Calculations on a two-dimensional structure of V2CdCl6 (space group C2/m) (2 layers thick) with rVV10 (remark: not the ground state) yield a calculated bandgap energy of 0.91 eV.

With r²SCAN, we obtain for the (010) surface of InAl4As3Sb2 (space group Cm) (8.4 Å slab) a calculated bandgap energy of 1.33 eV.

Calculations on the (010) surface of CsAuS (space group Cmcm) (8.4 Å slab) with TM yield a calculated bandgap energy of 1.72 eV.

Calculations on a slab model of the (100) surface of SrTiN2 (approximately 10 Å thick, with Hf on the outermost Ti sites) with GGA-PBEsol yield a calculated bandgap energy of 1.00 eV.

Calculations on the (100) surface of zinc monoselenide (ZnSe) (space group P42/mnm) (10.3 Å slab) with HSEsol yield a calculated bandgap energy of 2.82 eV. Experiment gives bulk ZnSe (F-43m) a band gap of 2.58 eV (298 K).

With HSE12s, we obtain for the (10-10) surface of ScPt3Al2 (space group P63/mmc) (11.1 Å film) a calculated bandgap energy of 0.00 eV.

Calculations on Fr2NaLi3P2 (space group Pm) with HSE06 yield a calculated bandgap energy of 0.95 eV.

With HSE06, we obtain for the (110) surface of RbKMnF6 (space group F-43m) (8.8 Å slab) a calculated bandgap energy of 5.58 eV.

With r2SCAN+D3(BJ)-ATM, we obtain for the (0001) surface of Ti2Pd2Sn (space group R-3m) (14.2 Å slab) a calculated bandgap energy of 0.00 eV.

Calculations on monoclinic AlNbO4 (space group C2/m) with evGW0@r2SCAN yield a calculated bandgap energy of 6.00 eV.

Calculations on the (110) surface of FeCoNi4 (space group Pmm2) (4.0 Å slab) with r²SCAN yield a calculated bandgap energy of 0.00 eV.

With HSE06, we obtain for the (11-20) surface of In2Ga3PSb4 (space group R3m) (6.5 Å slab) a calculated bandgap energy of 0.73 eV.

With HSE06, we obtain for the (110) surface of IrCo2Ga (space group F-43m) (8.2 Å slab) a calculated bandgap energy of 0.00 eV.

With LDA, we obtain for the (001) surface of SnGe (space group Pmma) (12.3 Å thick hydrogen-passivated film) (remark: doubtful: the gap is so narrow that the bands may be crossed or inverted) a calculated bandgap energy of 0.14 eV.

With GGA-PBEsol, we obtain for the (100) surface of Cs2CuBrCl6 (space group I4/mmm) (11.2 Å film) a calculated bandgap energy of 0.50 eV.

Calculations on the (10-11) surface of Nb6Ru7 (space group R-3m) (8.7 Å slab) with GGA-PBEsol yield a calculated bandgap energy of 0.00 eV.

With HSE06, we obtain for LaY2Ni4Zn2 (space group C2/m) a calculated bandgap energy of 0.00 eV.

Calculations on SrAu2AgZn2 (space group P-3m1) with HSE12s yield a calculated bandgap energy of 0.00 eV.

Calculations on the (10-10) surface of Ru5Rh (space group R32) (4.0 Å slab) with HSE06 yield a calculated bandgap energy of 0.00 eV.

Calculations on Lu2VBiO8 (space group I-4) with GGA-PBEsol yield a calculated bandgap energy of 1.60 eV.

Calculations on HfZrO (space group P3m1) with BEEF-vdW yield a calculated bandgap energy of 0.00 eV.

Calculations on the (101) surface of Y2Sc4Sn3O2 (space group I4/mmm) (4.3 Å film) with HISS yield a calculated bandgap energy of 0.00 eV.

With r²SCAN, we obtain for the (11-20) surface of RbErO2 (space group R-3m) (3.4 Å slab) (remark: doubtful: the cell isn't fully relaxed) a calculated bandgap energy of 2.77 eV.

Calculations on LaPdAuAg (space group R3m) with TM yield a calculated bandgap energy of 0.00 eV.

Calculations on the (010) surface of AgCoF4 (space group Cmmm) (10.9 Å film) with PBEsol+U (remark: not the ground state) yield a calculated bandgap energy of 0.77 eV.

With r²SCAN, we obtain for Ba2VSe3S (space group P21) a calculated bandgap energy of 0.00 eV.

With HSE06, we obtain for LaPd3Ge (space group Imma) a calculated bandgap energy of 0.00 eV.

Calculations on HfZrC (space group P3m1) with r2SCAN+SOC yield a calculated bandgap energy of 0.00 eV.

With PBEsol+DMFT, we obtain for Ba3TaTi2O9 (space group P-3m1) a calculated bandgap energy of 0.00 eV.

With HSE06, we obtain for a slab model of the (110) surface of CaLaS2 (parent-cubic {100} orientation, thickness of about 12 Å, with replacement of the outermost calcium by strontium) a calculated bandgap energy of 0.00 eV.

Calculations on the (101) surface of alpha″-Fe8N (16.5 Å slab) with HSE06 yield a calculated bandgap energy of 0.00 eV.

Calculations on the (001) surface of Na5GaGe2 (space group P21/m) (8.1 Å slab) with HSE06 yield a calculated bandgap energy of 0.58 eV.